Compound & Space group & System & Functional & Remark & Isotropic ¹⁷⁷Hf hyperfine coupling a [MHz] & Axial ¹⁷⁷Hf hyperfine coupling b (A∥ = a + 2b) [MHz] \\
\hline
monoclinic HfO2 & P21/c & Au on Hf's site, charge 0, spin 1/2, about C1 symmetry, nucleus: Hf with 7 O at 2.04 to 2.25 Å, 3.49 Å from the atom with the most spin & DD-PBE0 on HSE06 geometries & this charge is never the stable one; the isotropic part lacks core polarization & -5.47 & 0.36 \\
monoclinic ordered Hf$_{0.5}$Zr$_{0.5}$O$_2$ & Pc & N substitutional on O (N$_\text{O}$), polar orthorhombic phase, Hf and Zr in alternate (001) planes, charge +2, spin 1/2, on the O site with 2 Hf and 1 Zr at a mean 2.11 Å, about C1 symmetry, nucleus: Hf with 7 O at 2.07 to 2.28 Å, 3.1 Å from the atom with the most spin & DD-PBE0 on HSE06 geometries & the isotropic part lacks core polarization & 21.7 & 2.47 \\
HfSiO4 & I41/amd & Ge on Hf's site, charge -1, spin 1/2, about C2v symmetry, nucleus: Hf with 8 O at 2.10 to 2.26 Å, 6.59 Å from the atom with the most spin, mean of 4 alike & DD-PBE0 on HSE06 geometries & this charge is never the stable one; the isotropic part lacks core polarization & 2.94 & 0.19 \\